Calculated properties

* monoclinic ordered MgScAl₀.₅Ga₀.₅O₄ (Pm): r²SCAN+rVV10 (remark: doubtful: it includes the strain energy of another functional's geometry) mixing energy relative to MgScGaO₄ and MgScAlO₄ in the R3m structure -0.700 meV atom⁻¹